Calculated properties

[r²SCAN] trigonal AgPtSbO6 (No. 163): avg. Bader vol. (Ag) = 14.6 Å3, avg. Bader vol. (Pt) = 11.9 Å3, avg. Bader vol. (Sb) = 9.3 Å3, avg. Bader vol. (O) = 12.2 Å3
[r²SCAN] monoclinic Sc2Cr2C3 (No. 12): avg. Bader vol. (Sc) = 10.3 Å3, avg. Bader vol. (Cr) = 11.2 Å3, avg. Bader vol. (C) = 13.3 Å3
[r²SCAN] orthorhombic Dy2ZnS4 (No. 62): avg. Bader vol. (Dy) = 15.8 Å3, avg. Bader vol. (Zn) = 13.4 Å3, avg. Bader vol. (S) = 30.6 Å3
[r²SCAN] tetragonal Ti4Fe5Al (No. 123): avg. Bader vol. (Ti) = 9.3 Å3, avg. Bader vol. (Fe) = 16.2 Å3, avg. Bader vol. (Al) = 6.4 Å3